ordered Mg0.25Hg0.75S in P-43m, (110) surface, Hg2S2 termination above MgHgS2, from the bulk band edges; HSE06 hybrid DFT; conduction band minimum below the vacuum level: 5.23 eV
MgZn2Se3 in Cc, Li on Mg's site; r2SCAN with HSE06 band edges (remark: further charges may be stable); number of unpaired spins in charge state 0: 1; number of unpaired spins in charge state -1: 0.00
O$_{4}$PdSe in C2/c, neodymium at the palladium position; DD-RSH-CAM (remark: 4f levels left out); E(1+/1−) - E_VBM: 3.59 eV; E_CBM - E(1+/1−): 1.99 eV
2H-SnS2, substitutional aluminum impurity at the tin site (AlSn), growth conditions giving the lowest defect formation energy; r2SCAN+rVV10 with HSE06 band edges; E_form (EF at midgap): 0.77 eV
PbxCr1−xS (x = 0.875) in Fm-3m, chemically disordered alloy; r2SCAN+rVV10; ΔE_mix: 54.5 meV/atom; interaction parameter Ω: 0.996 eV per shared site; ρ: 7.25 g/cm3; relative excess volume V^E/V_Vegard: 1.7 %
ordered Cd0.75Zn0.25Se in P-43m, substitutional fluorine impurity at the selenium site (FSe); r2SCAN+rVV10 with HSE06 band edges; E(1+/1−) - E_VBM: 1.48 eV; E_CBM - E(1+/1−): 0.22 eV
HfZrO4 in Cmmm, Ti on Zr's site; r2SCAN with HSE06 band edges; luminescence band width at room temperature for capture of a hole by the defect with charge -1: 0.71 eV
C8H12MnN10O2 in Cc, (010) surface, ending in H over H, H, H, 2 C, NH, N (out of ON2), C, C, H, N, ON (out of ON2), N, Mn and H, from the bulk band edges; HSE06 hybrid DFT; conduction band minimum below the vacuum level: 0.97 eV
La2Zr2O7 in C2/m, substitutional fluorine impurity at the oxygen site (FO), multiplicity 2, Wyckoff letter c, fractional position 0, 0, 0.5; r2SCAN with HSE06 band edges (remark: further charges may be stable); luminescence band width at room temperature for capture of a hole by the defect with charge 0: 0.72 eV
polar orthorhombic HfO2, interstitial carbon (C(i)) diffusion, net charge +4; HSE06 hybrid DFT; migration barrier height along [0 0 1]: 0.88 eV
Cu2HgSnS4 in I-42m, substitutional antimony impurity at the tin site (SbSn), growth conditions giving the lowest defect formation energy; r2SCAN with HSE06 band edges; energy of formation for net charge +1 with the electron chemical potential at the VBM: 0.30 eV; energy of formation for net charge 0 with the electron chemical potential at the VBM: 0.98 eV; energy of formation for net charge -1 with the electron chemical potential at the VBM: 1.91 eV
stannite CuZn2InS4; r2SCAN with HSE06 band edges; p-type limit of EF − EV: 0.40 eV; EC − EF at the n-type dopability limit: 0.42 eV